Computed values

compound & system & method & remark & result \\
\hline
dicobalt hexacarbonyl tert-butylacetylene adsorbed on bare β-Ga2O3(010) & adsorbed without dissociation, 0.73/nm² & ωB97M-V//r2SCAN+rVV10 & not checked against measurements; the surface is metastable, as it has a lower form & adsorption energy (negative if bound) -2.23 eV \\
SiH2(NHtBu)2 adsorbed on a free monolayer of WS2 & coverage 0.72 per nm², intact & rev-vdW-DF2//r2SCAN+rVV10 & not checked against measurements & adsorption energy (negative if bound) -0.63 eV \\
atomic N adsorbed on Ge(111), with one H on each top Ge atom & coverage 0.80 per nm² & r2SCAN+rVV10 & not checked against measurements; at best metastable, as a reacted form is lower in r2SCAN+rVV10; a bond of the surface opens & adsorption energy (negative if bound) -2.56 eV; adsorption energy (against half a free N2 molecule) 2.24 eV \\
NH$_3$ adsorbed on PF$_3$-precovered Ru(0001) with 2.9 PF$_3$ per nm² & 1.02 nm² of surface per periodic cell & RPBE//rev-vdW-DF2 & the same calculation in rev-vdW-DF2 missed its lab check on clean surfaces & adsorption energy (negative if bound) -0.80 eV; change in adsorption energy from the clean surface (positive if weaker) -0.16 eV \\
adsorbed Ru(CO)$_4$ on the Al-terminated (100) surface of RuAl at a preadsorbed Al coverage of 14.9 atoms nm⁻² & 1.07 nm² of surface per periodic cell & RPBE//rev-vdW-DF2 & the same calculation in rev-vdW-DF2 missed its lab check on clean surfaces; the layer is metastable & adsorption energy (negative if bound) -1.44 eV \\
AlI adsorbed on Al-terminated Al3Ta(110) precovered with 17.2 Al per nm² & 1.4 nm² cell & r2SCAN+rVV10//rev-vdW-DF2 & the same calculation in rev-vdW-DF2 missed its lab check on clean surfaces & adsorption energy (negative if bound) -2.23 eV \\
adsorption structure of TaF$_5$ on bare, non-hydroxylated m-ZrO$_2$($\bar{1}$11) & adsorbed without dissociation, 0.75/nm² & HSE06-D3//r2SCAN+rVV10 & not checked against measurements; counts from the monomer, though the vapour can be largely dimers & adsorption energy (negative if bound) -3.52 eV \\
CoCp2 adsorbed on 4H-SiC(0001), with one H on each top Si atom & adsorbed without dissociation, 1.02/nm² & HSE06-D3//r2SCAN+rVV10 & not checked against measurements; the gap nearly closes, so it's sensitive to the cell and method & adsorption energy (negative if bound) -0.45 eV \\
CH3 adsorbed on Si-terminated CoSi2(111) precovered with 9.9 Cl per nm² & 1.12 nm² cell & optB88-vdW//rev-vdW-DF2 & the same calculation in rev-vdW-DF2 missed its lab check on clean surfaces; the surface itself rearranges; the layer rearranges into a higher form than its reference, and a lower one may exist; an adsorbed state may be short-lived; the layer has a lower arrangement that the search missed; may include a further rebuilding of the surface & adsorption energy (negative if bound) -1.62 eV; change in adsorption energy from the clean surface (positive if weaker) 0.70 eV \\
AlH3(N(CH3)3) adsorbed on Mo(110) precovered with 2.9 (CH3)3CN per nm² & 1.75 nm² of surface per periodic cell & optB88-vdW//rev-vdW-DF2 & the same calculation in rev-vdW-DF2 missed its lab check on clean surfaces; it may split as it lands & adsorption energy (negative if bound) -2.61 eV \\
Ni(CH$_2$CHCH$_2$)$_2$ adsorbed on the Si-terminated NiSi$_2$(111) surface pre-covered by 15.6 Ni nm⁻² & 1.15 nm² of surface per periodic cell & RPBE//rev-vdW-DF2 & the same calculation in rev-vdW-DF2 missed its lab check on clean surfaces; an adsorbed state may be short-lived & adsorption energy (negative if bound) -0.68 eV \\
CH$_3$ adsorbed on CH$_2$CHCH$_2$-precovered Ir(211) with 1.8 CH$_2$CHCH$_2$ per nm² & 1.09 nm² of surface per periodic cell & rev-vdW-DF2 & this method missed its lab check on clean surfaces & adsorption energy (negative if bound) -2.56 eV; change in adsorption energy from the clean surface (positive if weaker) 0.15 eV \\
CH3 adsorbed on Si-terminated tetragonal WSi2(112) precovered with 6.4 Br per nm² & 1.24 nm² cell & rev-vdW-DF2 & this method missed its lab check on clean surfaces; the surface itself rearranges; the layer rearranges into a higher form than its reference, and a lower one may exist; the layer has a lower arrangement that the search missed & adsorption energy (negative if bound) -2.03 eV; change in adsorption energy from the clean surface (positive if weaker) 0.87 eV \\
trisilylamine adsorbed on hydroxylated bixbyite In2O3(111), with 3.4 bridging OH per nm² & adsorbed without dissociation, 0.56/nm² & rev-vdW-DF2//r2SCAN+rVV10 & not checked against measurements; at best metastable, as a reacted form is lower in r2SCAN+rVV10; a bond of the surface opens & adsorption energy (negative if bound) -0.92 eV \\
octafluorocyclobutane adsorbed on fluorinated bixbyite Y2O3(111), with 3.1 bridging F per nm² & adsorbed without dissociation, 0.52/nm² & ωB97M-V//r2SCAN+rVV10 & not checked against measurements & adsorption energy (negative if bound) -0.64 eV \\
Si$_2$Cl$_6$ adsorbed on bare θ-TaN(0001), ending in Ta & adsorbed without dissociation, 1.12/nm² & r2SCAN+rVV10 in VASP & this method missed its lab check; may be in another magnetic state; the surface is metastable, as it has a lower form; at best metastable, as a reacted form is lower in r2SCAN+rVV10 & adsorption energy (negative if bound) -0.93 eV \\